Calculated properties

InCrBr3 (space group P21/c), -1.5% biaxial strain in the (001) plane
functional: r2SCAN+rVV10
highest spin moment of any atom: 3.783 Bohr magnetons